Computed values

r2SCAN+U gives beta-V$_2$Cu$_3$O$_8$ a mean free path at which the normalized cumulative κ$_{ph}$ reaches 0.5 at 300 K in r²SCAN+U BTE calculations of 50.2 nm and a four-phonon contribution to the total scattering rate of heat-carrying phonons at 300 K (BTE, r2SCAN+U) of 10.6 %.

Eliashberg theory (on r2SCAN's linear response, with PBEsol's spin-orbit correction) predicts that Pt$_4$Mo (space group I4/m) has a r2SCAN electronic specific heat coefficient γ, including any spin-orbit correction of 11.42 mJ/(mol K²), a r2SCAN superconducting critical temperature from the anisotropic Eliashberg equations with any spin–orbit coupling (SOC) correction applied of 0.1 K, a total EPC strength of 0.36, an isotropic Migdal–Eliashberg critical temperature of 0.0 K, a λ⟨ω²⟩ (r2SCAN, with any SOC correction) of 97 meV² and an Allen-Dynes logarithmic average frequency ω$_{ln}$ (r2SCAN, any SOC correction included) of 14.8 meV.

r2SCAN+rVV10 predicts that AgAlTeS (space group Cc) has an incompressibility of 59 GPa.

r2SCAN with independent particles and HSE06's gap gives ScAlN2 (space group Pna21) an Abbe's number of 25.2, a spread of the absorption onset energy E$_{onset}$ between polarisations of 0.11 eV, an electronic contribution to the relative permittivity at the independent-particle level of 5.00, a photovoltaic efficiency limit for an absorber thickness of 500 nm of 0.0 % and a linear absorption coefficient at a wavelength of 589 nm of 0.00 per μm.

HSE06+D3 gives CuLuS$_2$ (space group P3m1) a calculated band gap of 2.38 eV.

HSEsol gives tetragonal GaAgS$_2$ an electronic contribution to the dielectric constant of 5.93, a minimum optical phonon frequency at q = 0 of 40 cm^-1 and a highest Γ-point phonon frequency including LO–TO splitting of 405 cm^-1. Experimentally, GaAgS2 (I-42d) has an electronic permittivity of 5.7 (chalcopyrite).

DFT (r2SCAN) gives the FeScGe(11$\bar{2}$0) surface (space group P$\bar{6}$2m) a surface energy per unit area of 1.63 J/m².

r2SCAN, with independent particles predicts that Al$_5$Cu$_5$Sc$_2$ (space group Pmmm) (gap: HSE06) has an absorber thickness for OD = 3 at λ = 193 nm of 54 nm, a n$_{film}$(193 nm) of 0.93 and a film extinction coefficient at 193 nm of 2.10.

r2SCAN+U predicts that MgTi2O2(PO4)2 (space group P21/c) has a four-phonon contribution to the total scattering rate of heat-carrying phonons at 300 K (BTE, r2SCAN+U) of 8.8 %.

DFT (r2SCAN) gives Ca$_2$NCl (space group R$\bar{3}$m) an incompressibility of 65 GPa.

r2SCAN+U+rVV10, with HSE06's ε∞ predicts that hübnerite (MnWO4) has a static k value of 14.8. In the lab, it shows a static permittivity of 16.5 (298 K, eps33 component, 5-500 kHz).

DFT (r2SCAN) predicts that RhLa$_3$Se$_2$ (space group C2/m) has an E$_{form}$ of -1.74 eV per atom.

DFT (r2SCAN) predicts that ordered Mg$_{0.5}$Cd$_{0.25}$Zn$_{0.25}$Se (space group I$\bar{4}$) has a magnetization M of 0.00 Bohr magnetons per atom.

DFT (r2SCAN) gives the (221) surface of Nb3Al2C (space group P4132) a surface energy per unit area of 2.43 J/m².

hybrid DFT (HSE06) predicts that V$_2$NiTe$_2$O$_{10}$ (space group P$\bar{1}$) has a phonon mean free path at which the normalized cumulative κ$_L$ reaches 0.5 (BTE with HSE06, T = 300 K) of 8.6 nm and a fraction of the scattering of heat-carrying phonons arising from four-phonon (4ph) processes in an HSE06 Boltzmann transport calculation at 300 K of 16.7 %.

r2SCAN+rVV10 predicts that the BeHg$_2$Te$_3$(010) surface (space group Cmc2$_1$) has a surface energy per unit area of 0.30 J/m².

DFT (r2SCAN) gives TiZr$_5$N$_6$ (space group C2/m) an E$_{form}$ of -1.91 eV per atom.

the Boltzmann equation for a metal (r2SCAN, scaled by Ziman's formula, with PBEsol's spin-orbit correction) gives Ba2PtGe3 (space group Fmmm) a ρ$_{ph}$(77 K) from Ziman's formula (r2SCAN, with any SOC correction) of 26.06 μΩ·cm.

Meep, on r2SCAN gives Sc12Ni6Al (space group Im-3) a dense-line contrast of the mask of 93.5 % and a mask's best-focus shift between two pitches of 12.6 nm.

perturbation theory (r2SCAN) predicts that Ag2HgGeSe2S2 (space group C2) has a high-frequency dielectric constant used as input to AMSET of 9.2.

DFT (r2SCAN) predicts that UMg$_3$N$_4$ (space group Cmmm) has an E$_{form}$ of -1.25 eV per atom.

DFT (r2SCAN) gives SmZrSn (space group I4/mmm) an E$_{form}$ of -0.68 eV per atom.

DFT (r2SCAN) predicts that Al$_2$Ni (space group Fm$\bar{3}$m) has a shear modulus of 58 GPa and a Young's modulus of 151 GPa.

hybrid DFT (HSE06) predicts that Al$_6$Ca$_5$O$_{14}$ (space group Cmc2$_1$) has a calculated band gap of 5.99 eV.